Q: What does MACE-MPA-0 (machine-learned potential) give for Ga2CO in P-6m2?
A: The wavenumber of the lowest-lying optical phonon at the Brillouin zone centre (negative if imaginary) is -254.5 cm⁻¹.

Task: estimate the optB88-vdW result for NbW in Cmmm, no. 65 ([010] axis strained uniaxially by -1.5%) (remark: without LO-TO splitting).
Answer: highest phonon wavenumber at q = 0 (without LO–TO splitting) 226 cm⁻¹

Task: estimate the DFT-LDA result for ordered InBr0.5I0.5 in Cm, no. 8 (+1% equibiaxial strain in (001)).
Answer: cell volume per atom 31.3 Å^3/atom

Q: What does GGA-PBEsol give for GdYPt2Sn2 in R3m, no. 160 (at the lattice parameters of GdYPt2Bi2)?
A: The total magnetic moment per atom is 1.25 μ_B/atom.